CsTi28B32O8N8 (P-6m2) / r2SCAN+rVV10 / calculated band gap: 0.00 eV
Sc<sub>2</sub>Hf<sub>5</sub>Ti<sub>2</sub>N<sub>10</sub> (P-1) / r²SCAN / formation energy: -1.97 eV per atom
AgInTeSe (I2<sub>1</sub>2<sub>1</sub>2<sub>1</sub>) / the study of doping limits (r2SCAN+rVV10, against HSE06's band edges) / n-type doping limit below the conduction-band bottom: 0.04 eV / p-type doping limit above the valence-band top: 0.08 eV
chalcopyrite CuBS<sub>2</sub>, (110) surface, against: water / band alignment (HSE06, as a correction to r2SCAN+rVV10) / margin for making hydrogen at pH 7 by HSE06: 0.87 eV / margin for making oxygen at pH 7 by HSE06: 0.64 eV / limiting margin for splitting neutral water by HSE06 at the most stable face: 0.64 eV
YbRhGaGe (Pnma) / r²SCAN / bulk modulus: 96 GPa
SmPt2Ge2 (P4/nmm), (201) surface / r²SCAN / surface energy: 1.19 J/m²
PrHSe (P63/mmc) / r²SCAN / density: 6.41 g/cm³ / energy above competing phases: -98 meV/atom
BaC6 (P63/mmc), (0001) surface / r²SCAN / surface energy: 0.47 J/m²
vacancy-ordered double perovskite K<sub>2</sub>TiCl<sub>6</sub> / r2SCAN+rVV10 / bulk modulus: 21 GPa
Mg<sub>2</sub>SnSe<sub>4</sub> (Cmmm) / HSE06 / calculated least direct gap: 1.27 eV
LaTiNbO<sub>6</sub> (P2<sub>1</sub>2<sub>1</sub>2<sub>1</sub>) / r²SCAN / net magnetic moment: 0.00 μB per atom
Sc<sub>2</sub>InO (Cmcm) / r2SCAN+rVV10 / net magnetic moment: 0.00 μB per atom
TaReO<sub>6</sub> (P4/n), (001) surface / r2SCAN+rVV10 / semilocal ionisation energy: 7.77 eV / semilocal electron affinity: 6.49 eV
KB<sub>4</sub>C<sub>2</sub>N<sub>3</sub> (Amm2) / r²SCAN / volume: 13.6 Å³ per atom
Gd2O3 (Ia-3) / r²SCAN (remark: the magnetic order is undecided) / largest atomic moment: 6.86 μB / magnetisation: 0.00 T / lead of parallel spins over the best other order: -5 meV per magnetic atom
La<sub>4</sub>Cu<sub>3</sub>WO<sub>12</sub> (P2<sub>1</sub>/c) / r2SCAN+U / shear modulus: 40 GPa / Young's modulus: 108 GPa
NdSmO<sub>2</sub>Br<sub>2</sub> (Pmma) / r2SCANh / density: 6.15 g/cm³
K2HgO2 (I4/mmm) / HSE06 / calculated band gap: 3.42 eV
AcCu<sub>8</sub>In<sub>7</sub>O<sub>16</sub> (P2/m) / HSE06 / volume: 14.4 Å³ per atom
Be<sub>3</sub>TeSe<sub>2</sub> (P3m1), (11-20) surface / r2SCAN+rVV10 / ionization potential: 5.64 eV
hexagonal ZnS, (11-20) surface / r²SCAN / ionization potential: 6.37 eV [observed: ZnS (phase not stated): ionisation energy 7.6 eV]
CuZn<sub>2</sub>Al<sub>3</sub>O<sub>8</sub> (R-3m), (01-12) surface / r²SCAN / ionization potential: 6.11 eV
BaLaBeO<sub>3</sub>F (C2/m) / r2SCAN+rVV10 / calculated band gap: 3.95 eV
Mg5Zn3WSi3O17 (P1) / r²SCAN / density: 4.46 g/cm³ / energy above competing phases: 103 meV/atom / cohesive energy: 5.46 eV/atom